Calculated properties

crystal  case  functional  remark  O 1s XPS binding energy shift (initial-state approximation) referenced to the mean of all O sites in the defect-free film [eV]  initial-state O 1s core-level binding energy shift relative to the same atom in the defect-free structure [eV]
low-density amorphous InGaZnO₄ (5.53 g/cm³)  O atom (bonded to 3 In and 1 Zn; 3.19 Å from the defect) at interstitial H (charge -1; as H on metal; nearest metals In at 1.8 Å, In at 2.3 Å, Ga at 3.2 Å, Zn at 3.5 Å and Ga at 3.5 Å)  r2SCAN  not checked against measurements; a learned potential made the glass; usually not the lowest form at this charge; without the cell's charged background, about 0.2 eV higher per unit of positive charge; with the core hole its sign may differ  -0.44  -0.07